LAK on r2SCAN geometries gives an In atom (neighbours O at 2.11, 2.12, 2.14, 2.19, 2.23 and 2.52 Å; nearest metal Zn at 3.21 Å; 2.56 Å from the defect) at interstitial H (charge 0; as H on metal; nearest metals Zn at 1.8 Å, Zn at 2.1 Å, In at 2.6 Å, Zn at 2.8 Å and In at 3.1 Å) in non-crystalline InGaZnO$_4$ formed by cooling at 3 kelvin per picosecond (remark: a learned potential made the glass; the structure isn't a minimum in HSE06; the isotropic part lacks core polarization; this form is never the stable one in HSE06) an isotropic ¹¹⁵In hyperfine coupling of -74.0 MHz, a principal ¹¹⁵In hyperfine value (smallest in size) of -71.9 MHz, a principal ¹¹⁵In hyperfine value (middle in size) of -73.9 MHz and a principal ¹¹⁵In hyperfine value (largest in size) of -76.3 MHz.
transition-state theory on r2SCAN+rVV10 predicts that the reaction C-H* + RuO4 → C-(RuO4·H)* at a full inhibitor layer of bis(dimethylamino)dimethylsilane (bound by SiMe2(NMe2)2 + H* → SiC4H12N* + C2H7N; 0.7 per nm²) on model SiOCH: methylated a-SiO$_2$, 2.8 Si-CH$_3$ nm⁻², 1.4 OH nm⁻² (1.45 nm² periodic slab, gas held at 10 Pa) (remark: not checked against measurements; one patch of a glass that a learned potential made; the slab may have a lower form; with estimated vibrations) has a log10 of the prefactor of the reaction from the adsorbed state in s⁻¹ (250 °C) of 11.4 and a log10 of the rate constant of the reaction from the adsorbed state in s⁻¹ (250 °C) of -0.9.
RPBE on rescaled r2SCAN geometries gives a freestanding 0.99-nm-diameter nanowire oriented along the [0001] direction of hexagonal Ru (P6$_3$/mmc, No. 194) (24-atom repeat unit, axial transport at 300 K) (remark: not checked against measurements; functionals differ widely on its moments) a ballistic conductance of 7.44 G₀, a ballistic conductance per cross-sectional area of 0.741 ×10¹⁵ S/m², a ratio to the bulk's ballistic conductance per area of 0.449, a ratio to the bulk's conductivity (at the same constant relaxation time) of 0.127 and a share of the ballistic conductance in the better-conducting spin channel of 50 %.
r2SCAN+rVV10 gives F/W(110) with 7.1 F atoms nm⁻² adsorbed on the originally clean surface (0.85 nm² supercell) a mean Bader charge (added F bonded to 2 W) of -0.73 e and a mean F-W bond length (added F bonded to 2 W) of 2.114 Å.
r2SCAN+rVV10 gives a single Mo atom adsorbed on the Cu(111) surface at 1/4 ML Cl coverage (remark: the adatom is metastable, as it's lower once it enters or rearranges the surface; functionals disagree on its spin; the added element's arrangement is assumed) a distance to the nearest Cl atom (at its lowest site) of 2.35 Å, a height above the clean surface's outermost atom (at its lowest site) of 0.29 Å, a Bader charge (at its lowest site) of 1.22 e and a magnitude of its Hirshfeld spin moment (at its lowest site) of 2.57 μB.
PBEsol ΔSCF on r2SCAN+rVV10 geometries gives a C atom (bonded to H, 2 C and Mg; one of 6 alike) of intact adsorbed MgCp2 on amorphous HfO$_2$ with a surface OH density of 6.7 nm⁻² (coverage 0.84 × 10¹⁴ cm⁻²) (remark: not checked against measurements; one small patch, and a learned potential made the glass; partly dissociated, with a bond stretched by over 18%) a core-level C 1s binding-energy shift (relative to C bonded to H, 2 C and Mg in gaseous MgCp2) of -1.98 eV.